Calculated properties

| formula | space group | case | functional | remark | surface energy [J/m2] |
|---|---|---|---|---|---|
| lutetium oxyselenide (Lu2O2Se) | P-3m1, #164 | (11-20)-oriented surface, 5.6 Å film | TM | doubtful: it includes the strain energy of another functional's geometry | 1.37 |